| crystal | symmetry | case | theory | remark | true stress at the onset of the first instability (soft phonon mode) [GPa] | relative elongation ΔL/L<sub>0</sub> at the first loss of stability [%] |
|---|---|---|---|---|---|---|
| TaAl<sub>3</sub> | I4/mmm | D022 structure, under a constant hydrostatic pressure of 4 GPa, in tension along [001], other stresses relaxed, stress and strain counted from the hydrostatic state | DFT (r2SCAN) | not checked against measurements; approximate; only a few wavevectors were tested | 33.4 | 16.4 |